Computed values

tetragonal lanthanum diselenide (LaSe<sub>2</sub>) (P4bm, tetragonal) by r2SCAN+rVV10 → La 5d orbital occupancy per atom 1.8, La 4f orbital occupancy per atom 0.2, band center ε_4f − E<sub>VBM</sub> of occupied La states -1.89 eV, Se 4p orbital occupancy per atom 4.4, band center ε_4p − E<sub>VBM</sub> of occupied Se states -2.72 eV
cubic Mg<sub>31</sub>NiO<sub>32</sub> (Pm-3m, cubic) by r2SCAN+U → Ni 3d orbital occupancy per atom 8.2, band center ε_3d − E<sub>VBM</sub> of occupied Ni states -2.42 eV, O 2p orbital occupancy per atom 5.5, band center ε_2p − E<sub>VBM</sub> of occupied O states -2.20 eV
monoclinic C<sub>12</sub>H<sub>14</sub>AgF<sub>6</sub>N<sub>6</sub>Sb (C2/c, monoclinic) by r2SCAN+rVV10 → Ag 4d orbital occupancy per atom 9.8, band center ε_4d − E<sub>VBM</sub> of occupied Ag states -2.82 eV, Sb 5s orbital occupancy per atom 0.6, band center ε_5s − E<sub>VBM</sub> of occupied Sb states -10.43 eV, Sb 5p orbital occupancy per atom 0.8, band center ε_5p − E<sub>VBM</sub> of occupied Sb states -7.31 eV
monoclinic Ni<sub>2</sub>Pd<sub>5</sub> (C2/c, monoclinic) by DFT (r2SCAN) → Ni 3d orbital occupancy per atom 8.6, centre of gravity of the occupied Ni 3d states with respect to the Fermi energy -2.36 eV, Pd 4d orbital occupancy per atom 9.3, centre of gravity of the occupied Pd 4d states with respect to the Fermi energy -2.77 eV